[r2SCAN ΔSCF on r2SCAN+rVV10 geometries] β-Si3N4(0001) with 6.0 NH2 and 6.0 NH per nm², O atom (in C2F3O2, which has no bond to the surface; bonded to C; accepting an H bond from N; one of 2 alike) of reacted CF3COOH (split into C2F3O2 (with no bond to the surface) and H (on N)), coverage 0.67 per nm² (remark: its lab check passed, but had no case like this; other products may be lower): core-level O 1s binding energy (from the vacuum level of the adsorbate-free surface, calibrated to one measured line) = 535.19 eV
[PBEsol ΔSCF on r2SCAN+rVV10 geometries] α-cristobalite SiO2(101) with 2.4 OSiMe3 and 2.4 OH per nm², O atom (in O4Ru; bonded to Ru, and to C of the surface) of reacted RuO4 (turned into CH3O4Ru (with CH3 from the slab, on Si)), coverage 0.61 per nm² (remark: its lab check passed, but had no case like this; one of several forms of this termination; other products may be lower; less sure, as electrons probably drifted into a level that the hole pulls down): core-level O 1s binding energy (from the vacuum level of the adsorbate-free surface, calibrated to one measured line) = 537.50 eV, core-level O 1s binding-energy shift (relative to the substrate's own line) = 0.28 eV
[RPBE ΔSCF on r2SCAN+rVV10 geometries] (111) surface of iridium with 25% of its fcc hollows occupied by oxygen in a 2×2 superstructure, surface O atom (bonded to Ir, and to C of the adsorbate; 0.7 Å above the adsorbate-free surface's top heavy atom) beside intact adsorbed acetylacetone (enol), surface coverage 0.98 nm⁻² (remark: its lab check passed, but had no case like this; a bond of the surface opens): core-level O 1s binding energy (from the Fermi level, calibrated to one measured line) = 530.13 eV
[PBEsol ΔSCF on r2SCAN+rVV10 geometries] clean monoclinic ZrO2(-111) surface, surface O atom (bonded to H and 2 Zr; 0.1 Å above the adsorbate-free surface's top heavy atom) beside reacted acetic acid (split into C2H3O2 (on Zr) and H (on O)), surface coverage 0.75 nm⁻² (remark: its lab check passed, but had no case like this; other products may be lower): core-level O 1s binding energy (from the vacuum level of the adsorbate-free surface, calibrated to one measured line) = 536.65 eV, core-level O 1s binding-energy shift (relative to the substrate's own line) = 1.31 eV